Calculated properties

## O6 Si2 Sn1 in C2
DFT-PBE results
average distance d$_{avg}$ from Si to the 4 nearest atoms: 1.636 angstrom
average distance d$_{avg}$ from Sn to the 4 nearest atoms: 1.952 angstrom

## Cu1 Sn1, thin (10$\bar{1}$0)-oriented layer, thickness ≈ 11 Å
RPBE results
remark: doubtful
density of states N(E) averaged over approximately E$_F$ ± 0.2 eV: 0.477 states/eV per atom